Simulation summary

Crystal; Theory; Remark; Shortest adatom–Ti bond length at the global-minimum site [Å]; Vertical adatom height in the most favourable adsorption site, referenced to the clean surface's outermost atom [Å]; abs(μ_spin) on the adatom (Hirshfeld, lowest site) [Bohr magnetons]
single nickel adatom on titanium (0001) subjected to 3% in-plane biaxial compression; PBEsol; "probably depends on the cell's size; the program warned about an electronic state; the clean slab's structure differs between functionals"; 2.35; 1.24; 0.01